Computed values

1. cubic intermetallic NiPtAl₂ (Fm-3m): r2SCAN meta-GGA ΔHf -0.86 eV/atom
2. CrPt2Pd (P4/mmm): DFT (PBEsol) ΔHf -0.18 eV/atom
3. MgAuCu2 (I4/mmm): SG4 ΔHf -0.21 eV/atom
4. rhombohedral yttrium scandium carbide YSc₃C₂ (R-3m): PET-MAD-S 1.6 (machine-learned potential) ΔHf -0.55 eV/atom
5. tetragonal magnesium copper gallium sulfide Mg₂CuGaS₄ (I-42m): DFT (PBEsol) ΔHf -0.99 eV/atom
6. tetragonal lanthanum silver telluride LaAgTe₂ (P-42₁m): r2SCAN meta-GGA (remark: doubtful: it includes the strain energy of another functional's geometry) ΔHf -1.17 eV/atom
7. CuBi2CrO6 (C2/m): optB88-vdW (remark: doubtful: it includes the strain energy of another functional's geometry) ΔHf -1.46 eV/atom
8. La2NbAsO8 (I-4m2): r2SCAN+rVV10 ΔHf -3.00 eV/atom
9. La2Ru3Pt (R-3m): BEEF-vdW ΔHf -0.44 eV/atom
10. trigonal Al₂InBP₄ (P3m1): r2SCAN meta-GGA ΔHf -0.31 eV/atom
11. monoclinic YClBr₂ (C2/m): PET-OMat-S+D3(BJ) (machine-learned potential) ΔHf -2.33 eV/atom
12. tetragonal intermetallic Zr₆Ti₄AgPd (I4/mmm): PET-MAD-S 1.6 (machine-learned potential) ΔHf -0.08 eV/atom
13. hexagonal hafnium zirconium vanadium nitride HfZrVN₃ (P6₃mc): DFT (PBEsol) ΔHf -1.52 eV/atom
14. triclinic Pt₄I₅Br₃ (P1): r2SCAN+SOC (remark: doubtful: it includes the strain energy of another functional's geometry) ΔHf -0.35 eV/atom
15. Ti5VAl2C4 (P3m1): r2SCAN meta-GGA ΔHf -0.89 eV/atom
16. monoclinic zinc zirconium oxide Zn₂Zr₃O₈ (C2/m): HSE06 hybrid DFT ΔHf -2.78 eV/atom
17. gamma-Mg₂SiO₄: RPA@r2SCAN ΔHf -3.10 eV/atom [experiment: formation enthalpy = -512 kcal/mol (spinel, 298 K)]
18. SiO2 (I-42d): DFT-LDA ΔHf -3.14 eV/atom [experiment: SiO2 (phase not stated): formation enthalpy = -911 kJ/mol (298 K, crystalline)]
19. tetragonal zirconium aluminum antimonide Zr₂AlSb₃ (P-4m2): HSE06 hybrid DFT (remark: doubtful: it includes the strain energy of another functional's geometry) ΔHf -0.69 eV/atom
20. hexagonal mercury aluminum selenide HgAlSe (P-6m2): DFT-LDA (remark: doubtful: it includes the strain energy of another functional's geometry) ΔHf -0.32 eV/atom
21. tetragonal strontium calcium selenide SrCaSe₆ (P-4): AM05 ΔHf -1.00 eV/atom
22. orthorhombic intermetallic Mo₃Ag₂Cu₃ (Amm2): PET-MAD-S 1.6 (machine-learned potential) ΔHf 0.46 eV/atom
23. orthorhombic intermetallic YRhAuCu (Pmmm): rev-vdW-DF2 ΔHf -0.56 eV/atom
24. tetragonal Pb₄S₃Se (I4/mmm): DFT (PBEsol) ΔHf -0.54 eV/atom